Simulation summary

With HSE06 ΔSCF on r2SCAN+rVV10 geometries, we obtain for a Ga atom (bonded to 3 Cl, and to O of the surface) of intact adsorbed GaCl3 on amorphous HfO2 with 6.7 OH per nm² (coverage 0.84 per nm²) (remark: its lab check passed, but had no case like this; one small patch, and a learned potential made the glass; its calibration, in a metal, may not carry over; a bond of the surface opens) a BE(Ga 2p3/2) relative to E$_{vac}$ of the surface prior to adsorption (single-line experimental calibration) of 1123.24 eV.

With HSE06 on r2SCAN geometries, we obtain for a Ga atom (bonded to 4 O at 1.83 to 1.90 Å) in amorphous Ga2O3 (defect-free, quenched sample 6) (remark: such values missed their lab check; a learned potential made the glass) a C_Q (e²qQ/h) of ⁷¹Ga of 16.2 MHz.

With harmonic transition-state theory on optB88-vdW//rev-vdW-DF2, we obtain for the reaction H2O* → OH* + H* on Mo(321) precovered with 2.7 CH2CHCH2 per nm² (1.11 nm² cell) (remark: the same calculation in rev-vdW-DF2 missed its lab check on clean surfaces' barriers; the layer rearranges into a higher form than its reference, and a lower one may exist) a log10 of the forward rate constant in s⁻¹ at 200 °C of 11.3, a log10 of the forward rate constant in s⁻¹ at 300 °C of 11.5 and a log10 of the forward rate constant in s⁻¹ at 400 °C of 11.6.

With r2SCAN+rVV10//rev-vdW-DF2, we obtain for SiH$_{3}$CH$_{3}$(ads) → CH$_{3}$(ads) + SiH$_{3}$(ads) on Si-terminated TiSi$_{2}$(111) (C54 phase) precovered with 4.4×10¹⁴ CH$_{3}$CH(CH$_{3}$)O per cm² (1.36 nm² cell) (remark: the same calculation in rev-vdW-DF2 missed its lab check on clean surfaces' barriers; the surface itself rearranges; the layer rearranges into a lower form than its reference; an adsorbed state may be short-lived; the layer has a lower arrangement that the search missed; counts from the reactant's rearranged layer; the top may be too high, as its layer is in a higher form than the reactant's; the search may have missed a lower arrangement of the layer) an intrinsic activation energy of the surface step, from the adsorbed reactant of 2.01 eV.

With r2SCAN, we obtain for an O atom (bonded to 3 Ga; 3.29 Å from the defect) at an O vacancy holding one H (charge +1; as H on metal; the missing O was bonded to 3 Ga; nearest metals Ga at 1.6 Å, Ga at 1.9 Å, Ga at 2.3 Å, Ga at 3.2 Å and Ga at 3.6 Å) in amorphous Ga-Zn oxide (Ga:Zn = 5:1) (remark: such values missed their lab check; a learned potential made the glass; includes a lasting rearrangement of the glass) a ¹⁷O quadrupolar coupling constant C_Q of 5.40 MHz and an asymmetry parameter η of the electric field gradient tensor of 0.40.

Calculations on an O atom (bonded to 2 In and 2 Zn; 3.36 Å from the defect) at an O vacancy with one H 2.5 Å away (charge -1; as H on metal; the missing O was bonded to 2 In and 2 Zn; the metals nearest to the vacant site are In at 1.7 Å, Zn at 1.8 Å, In at 2.1 Å, Zn at 2.3 Å and Ga at 3.4 Å) in reduced-density amorphous InGaZnO$_{4}$ (ρ = 5.24 g cm⁻³) with LAK on r2SCAN geometries (remark: such values missed their lab check; a learned potential made the glass; it may ionize in a larger cell; metals trap two of the electrons, and in HSE06 such forms are almost never as stable as charge +1) yield a ¹⁷O quadrupolar coupling constant C_Q of 1.84 MHz.

With HISS, we obtain for the Na$_{i}$–Au$_{Si}$ complex in diamond cubic Si (Fd-3m) (net spin 1 μB at charge +1 and 0 μB at charge 0) (remark: the spin is unsure; such values missed their lab check) an E$_{em}$ for electron capture at q = +1 (vertical, if radiative) of 0.87 eV, an E$_{abs}$ for electron photoemission to the conduction band from q = 0 (vertical) of 1.15 eV, a vertical photoluminescence energy for hole capture at charge 0 of 0.27 eV and a vertical absorption energy for exciting a valence band electron to the defect at charge +1 of 0.55 eV.

Calculations on a loss peak (mostly the umbrella of CH3 bonded to Si) in the infrared difference spectrum (after less before, reacting groups only, field normal to the surface, 20 cm-1 line width) of the step O-SiMe3* + GaMe3 → O-GaMe2* + SiMe4 (earlier: SiMe3(NMe2) binds at O-H and loses NMe2 as HNMe2) on SiO$_{2}$(101) (α-cristobalite, 4.9 single silanols/nm²) (1.6 nm² cell) with r2SCAN+rVV10 (remark: not checked against measurements; the product may have lower forms) yield an integrated IR intensity of a single line as high as the loss peak, per cell of 15 km/mol.

Calculations on the gas-phase protolysis Pt(CH3)3Cp + HCOOH → Pt(HCOO)(CH3)3 + CpH with PW6B95-D3(BJ)//ωB97X-D3(BJ) (remark: the same calculation in ωB97M-V missed its lab check on transition metals' reaction enthalpies) yield a heat of reaction ΔH at 298 K of 50.1 kJ/mol.

Calculations on Nb on Dy's site in Dy2O3 (Ia-3) (on the 8a site with 6 O neighbours at a mean 2.28 Å) with DD-RSH-CAM yield a closest niobium–oxygen distance, charge state +2 of 1.99 Å, a Nb displacement from the ideal lattice site, charge state +2 of 0.00 Å, a closest niobium–oxygen distance, charge state +1 of 2.08 Å, a Nb displacement from the ideal lattice site, charge state +1 of 0.00 Å, a closest niobium–oxygen distance, charge state 0 of 2.16 Å and a Nb displacement from the ideal lattice site, charge state 0 of 0.00 Å.

Calculations on *CHOH → *CH + *OH on the Al-terminated (100) facet of NiAl with harmonic transition-state theory on rev-vdW-DF2 (remark: this method missed its lab check on barriers) yield a log10 of the forward rate constant in s⁻¹ at 200 °C of 12.8, a log10 of the forward rate constant in s⁻¹ at 300 °C of 12.9, a log10 of the forward rate constant in s⁻¹ at 400 °C of 12.9 and a log10 of the reverse rate constant in s⁻¹ at 300 °C, per site at unit coverages of -6.0.

With r2SCAN, we obtain for an O atom (bonded to 2 Ga and 1 Zn; 3.02 Å from the defect) at an O vacancy with one H 2.3 Å away (charge -1; as H on metal; the missing O was bonded to 1 Ga and 3 Zn; the metals nearest to the vacant site are Ga at 1.5 Å, Zn at 1.7 Å, Zn at 1.7 Å, Zn at 2.6 Å and In at 3.4 Å) in a-InGaZnO (In:Ga:Zn = 1:3:6) (remark: such values missed their lab check; a learned potential made the glass; metals trap two of the electrons, and in HSE06 such forms are almost never as stable as charge +1) a ¹⁷O quadrupolar coupling constant C_Q of 4.62 MHz and an asymmetry parameter η of the electric field gradient tensor of 0.48.

Calculations on the wet-etch step in which aqueous NH$_{2}$O⁻ breaks the Si-H bond in silicon native oxide (modeled as the cluster Si(OSiH$_{3}$)(SiH$_{3}$)$_{2}$-H) (3 further explicit waters, etchant at 1 mol/L, associative path) with ωB97M-V/SMD//B3LYP-D4 (remark: this method missed its lab check; the change with temperature is unreliable) yield a ΔG‡(80 °C, largest rise from reactants or any earlier minimum) of 73.6 kJ/mol and a per-bond log10 TST rate (rate in s⁻¹) for 1 M etchant at T = 80 °C of 2.0.

Calculations on C interstitial at the c-type screw TD in AlN (P6$_{3}$mc) (Burgers vector [0001], line along [0001], lowest core structure found, one defect per 10.0 Å of line) with HSE06 on r2SCAN geometries (remark: not checked against measurements) yield a (+1/0) transition level above the bulk valence band maximum for the defect in bulk material of 2.80 eV, a (0/-1) transition level above the bulk valence band maximum for the defect in bulk material of 3.63 eV and a (-1/-2) transition level above the bulk valence band maximum for the defect in bulk material of 4.20 eV.

Calculations on Al on Si's site near the interface of SiO2 on Si(001) (model 3) (1.6 Å into the amorphous SiO2 from interface 2, at a site bonded to 4 O, Fermi level at the VBM of Si, against fcc Al and Si) with HISS (remark: one site in one model; a hybrid's energy for a metal is a doubtful reference; not checked against measurements) yield a ΔE$_{f}$, charge state -1 of 0.46 eV.

Calculations on C on As's site next to a vacancy of As in zinc-blende GaAs (F-43m) (net spin 0 μB at charge 0 and 1 μB at charge -1, in a metastable form at charge 0) with DD-r2SCAN (remark: one charge is never the lowest (negative U); such values missed their lab check) yield a structural relaxation energy of the q = 0 state from the atomic positions of the q = -1 state of 0.38 eV, a Huang–Rhys S of the final charge state 0 after a vertical transition at the geometry of charge state -1 of 31, an effective vibrational quantum ħΩ at charge 0 along the generalized coordinate Q between charge states 0 and -1 of 12 meV, a structural relaxation energy of the q = -1 state from the atomic positions of the q = 0 state of 0.47 eV, a Huang–Rhys S of the final charge state -1 after a vertical transition at the geometry of charge state 0 of 37 and an effective vibrational quantum ħΩ at charge -1 along the generalized coordinate Q between charge states 0 and -1 of 13 meV.

Calculations on a Zn atom (bonded to 5 O; 3.78 Å from the defect) at an O vacancy holding one H (charge +1; as H on metal; the missing O was bonded to 2 In and 2 Zn; nearest metals Zn at 2.0 Å, In at 2.1 Å, Zn at 2.1 Å, In at 2.5 Å and Zn at 2.9 Å) in amorphous In-Zn oxide (In:Zn = 1:2) with HSE06 on r2SCAN geometries (remark: such values missed their lab check; a learned potential made the glass) yield a C_Q(⁶⁷Zn) of 18.3 MHz.

With harmonic transition-state theory on optB88-vdW//rev-vdW-DF2, we obtain for SiH$_{3}$I* → SiH$_{2}$I* + H* on the Sc/Si-terminated ScSi(010) surface (lattice constants c < a < b) (remark: the same calculation in rev-vdW-DF2 missed its lab check on barriers; a bond is so stretched that an adsorbate may be little more than its pieces; the path may rise further; the barrier may be far too high, as the path may not begin at the reactant's lowest pose; it probably has a faster way to split; only an estimate, as no saddle converged) a log10 of the reverse rate constant in s⁻¹ at 300 °C, per site at unit coverages of -3.0.

With r2SCAN, we obtain for the 12 O atoms (those within 4 Å of the defect) at an O vacancy holding one H (charge -1; as H on metal; the missing O was bonded to 1 Ga and 3 Zn; nearest metals Ga at 1.8 Å, Zn at 2.1 Å, Zn at 2.2 Å, Zn at 2.8 Å and Zn at 3.2 Å) in amorphous ternary oxide containing gallium and zinc in a mole ratio of 1 to 2 (remark: not checked against measurements; a learned potential made the glass; metals trap two of the electrons, and in HSE06 such forms are almost never as stable as charge +1; without the cell's charged background, about 0.2 eV higher per unit of positive charge) an average initial-state O 1s BE shift vs. the same atoms in the defect-free cell of 0.12 eV.

With LDA on r2SCAN+rVV10 geometries, we obtain for a short-circuited TaC(111)/Hf$_{0.5}$Zr$_{0.5}$O$_{2}$(001)/TaC(111) capacitor with a polar Pca2_1 film and C-terminated electrodes (8 cation planes thick, ordered alloy, rock-salt TaC strained to fit the film, single domain, polarization counted from cubic fluorite) (remark: the same calculation in r2SCAN+rVV10 missed its lab check; an electrode reconstructed; an interface reacted; includes any change in the interface's bonding) a Φ$_{n}$(P away from electrode) − Φ$_{n}$(P toward electrode) of -0.55 eV.

Calculations on a single Cl-for-O substitution in an amorphous oxide with cation composition In:Ga:Zn = 5:1:3 with HSE06 (remark: a learned potential made the glass; not checked against measurements; the sites that gave a value needn't be typical) yield a standard deviation across sites of the reaction energy ΔE for V_O (q = 0) + ½Cl$_{2}$ → filled vacancy (q = +1) at E$_{F}$ = E$_{CBM}$ of 0.67 eV and a standard deviation across sites of the reaction energy ΔE for V_O (q = +2) + ½Cl$_{2}$ → filled vacancy (q = +1) at E$_{F}$ = E$_{CBM}$ of 1.02 eV.

Calculations on CH$_{2}$OH(ads) on RuAl(110) with Al/Ru termination with r2SCAN+rVV10//rev-vdW-DF2 (remark: the same calculation in rev-vdW-DF2 missed its lab check; the slab's lower magnetic state isn't used) yield a formation energy referenced to gas-phase CH$_{4}$, H$_{2}$O and H$_{2}$ of 0.88 eV.

With PBEsol on r2SCAN geometries, we obtain for cobalt diffusion by exchange with a vacancy in AlSc (Pm-3m) (on Sc's site, paired with a vacancy of Sc) a magnetic moment of Co in the lowest-energy state of 0 μ_B.

With r2SCAN + Kubo-Greenwood on PBEsol geometries, we obtain for Ca randomly substituted for Si in CaSi (Cmcm) (6.2 per 100 lattice sites, or 12% of the Si sites, atoms at rest, averaged over directions) (remark: the host has few or slow carriers, so it may be off severalfold; many defects may have changed form on relaxing) a residual resistivity ρ$_{0}$ of 298 micro-ohm cm and a ratio of residual resistivity ρ$_{0}$ to defect content of 48 μΩ cm per % of sites.

With HISS, we obtain for fluorine incorporated in place of oxygen in an amorphous In-Zn-O network (In-to-Zn ratio of 1 to 1) (mean over sites) (remark: a learned potential made the glass; not checked against measurements; a lower hop is often missed; one hop doesn't show how mobile it is; the sites that gave a value needn't be typical) a lowest F hopping barrier, q = +1 of 1.91 eV.

With PBE0-D3(BJ)//ωB97X-D3(BJ), we obtain for the gas-phase dissociative electron attachment e⁻ + La(OH)(OiPr)2 → La(OiPr)2⁻ + OH (remark: not checked against measurements) a thermochemical threshold E$_{th}$(0 K) of 4.35 eV.

With r2SCAN+rVV10, we obtain for a surface N atom (bonded to 3 Ga, and to Pt of the adsorbate; 0.1 Å above the adsorbate-free surface's top heavy atom) beside reacted Pt(MeCp)Me3 (split into C8H13Pt (on Ga and N) and CH3 (on Ga)) on bare GaN(10-10) surface (coverage 1.01 per nm²) (remark: other products may be lower) a d$_{min}$(N–Ga) of 1.90 Å, a maximum N–Ga bond length of 1.96 Å and a r(N_surf–Pt_ads) of 2.35 Å.

Calculations on the V$_{Al}$–Si$_{Al}$ complex in zinc-blende AlAs (in its lowest form at each charge) with HSE06 (remark: it may have changed its form; not checked against measurements) yield a defect level (-1/-2) above E$_{v}$ with -2% biaxial strain in the (001) plane, in the energetically preferred orientation of 1.081 eV.

With r2SCAN, we obtain for Sc at the Cu(111)/TiN(111) coincidence interface with N-terminated TiN (one solute atom per 0.66 nm², matched at 4:3 surface cells, rotated by 30°, TiN strained by -2.4% and -2.4%) (remark: this method missed its lab check; an idealized interface, with no sites tried inside the TiN; the two sides sheared, so it depends on the coverage) a Rice-Wang change in work of separation per solute atom, solute on the Cu fracture surface (negative if embrittling) of 1.91 eV and a ΔW$_{sep}$ (solute on the Cu fracture surface) of 0.46 J/m^2.

With LAK ΔSCF on r2SCAN geometries, we obtain for a Ga atom (neighbours O at 1.86, 1.86, 1.86 and 1.87 Å; nearest metal Ga at 2.86 Å; 2.34 Å from the defect) at an O vacancy (charge +2; the missing O was bonded to 1 In and 3 Ga; nearest metals Ga at 2.1 Å, Ga at 2.2 Å, Ga at 2.3 Å, In at 2.5 Å and Ga at 3.1 Å) in amorphous In-Ga-Zn oxide (In:Ga:Zn = 1:4:1) (remark: not checked against measurements; a learned potential made the glass; includes a lasting rearrangement of the glass; without the cell's charged background, about 0.2 eV higher per unit of positive charge) a ΔE$_{B}$(Ga 2p) with respect to the pristine-film Ga average of 0.45 eV.

With HSE06 ΔSCF on r2SCAN+rVV10 geometries, we obtain for a C atom (bonded to 3 F and C; one of 2 alike) of intact adsorbed hexafluoroacetylacetone (enol) on beta-Si$_{3}$N$_{4}$ (0001) (clean surface) (coverage 0.67 per nm²) (remark: its lab check passed, but had no case like this; the surface is metastable, as it has a lower form; at best metastable, as a reacted form is lower) a BE(C 1s) relative to E$_{vac}$ of the surface prior to adsorption (single-line experimental calibration) of 297.83 eV.

With ωB97M-V/SMD//B3LYP-D4, we obtain for the third transition state in the aqueous cleavage of the Si-C bond of SiF3-C≡CH (a cluster model of a low-k film, as made or after a plasma) by OH⁻ (3 further explicit waters, etchant at 1 mol/L, associative path; at this point: 2 H transfers) an IAO-derived charge of the silicon center of 2.09 e and an IAO partial charge of the leaving carbon atom of -0.54 e.